Computed values

- W₂Mo₅ (C2/m, monoclinic), at 2.5 GPa: DFT (r2SCAN) density of states within about 0.2 eV of the Fermi energy 0.524 states/eV per atom